First-principles data

crystal  space group  case  experimental value  theory  bulk modulus [GPa]
InGaPSb  Pmm2, #25  constrained to the InGaAsSb lattice  -  GGA-PBEsol  44
ordered MgS$_{0.75}$Te$_{0.25}$  P3m1, #156  -  -  MACE-MPA-0 (machine-learned potential)  47
ordered NiSe$_{0.5}$S$_{0.5}$  P$\bar{6}$m2, #187  -  -  GGA-PBEsol  148
Pt$_2$Ni$_2$SiGe$_3$  Pm, #6  -  -  PET-OMat-S (machine-learned potential)  136
ScY$_2$AlO$_6$  R3, #146  -  -  SevenNet-l3i5 (machine-learned potential)  161
rock-salt YSb  -  -  bulk modulus = 58 GPa  GGA-PBEsol  65
NaAg$_4$I$_5$  C2/m, #12  -  -  GFN1-xTB (tight binding)  47
CuNiAl  Pmmm, #47  -  -  PET-OMat-S (machine-learned potential)  114
CdHgZnSe3  C222  -  -  PET-OMat-S (machine-learned potential)  47
BaGaBO$_3$Cl$_2$  P6$_3$/m, #176  -  -  SevenNet-l3i5+D3(BJ) (machine-learned potential)  43
ordered AlP$_{0.5}$As$_{0.5}$  P$\bar{4}$m2, #115  -  -  GFN1-xTB (tight binding)  69
Heusler LiAg$_2$In  -  -  -  GGA-PBEsol  77
B2 TiRu  Pm-3m  -  -  GGA-PBE  215
Ni$_3$Pd$_3$Sn$_2$  Pmm2, #25  -  -  MACE-MPA-0 (machine-learned potential)  147
MnFeNi6  Fm-3m  -  -  r²SCAN  201
Sc$_2$In$_2$GaN$_5$  Cm, #8  -  -  PET-OMat-S+D3(BJ) (machine-learned potential)  185
GaInAsBi  R3m, #160  -  -  GGA-PBE  42
ordered PbTe$_{0.5}$S$_{0.5}$  R$\bar{3}$m, #166  -  -  DFT-LDA  56
Sc$_2$AlN$_3$  C2/m, #12  -  -  SevenNet-0 (machine-learned potential)  239
fcc Hf  -  -  Hf (phase not stated): bulk modulus = 109 GPa (298 K, isothermal)  rev-vdW-DF2  104
AuCdSn$_2$  P$\bar{3}$m1, #164  -  -  PET-OMat-S (machine-learned potential)  42
cubic perovskite SrSnO$_3$  -  -  -  rigid-ion Morse (force field)  155
fcc La  -  -  bulk modulus = 24.8 GPa (fcc)  r²SCAN  23
InTe  Fm$\bar{3}$m, #225  -  bulk modulus = 69.7 GPa (6-coordinate)  PBE+D3  44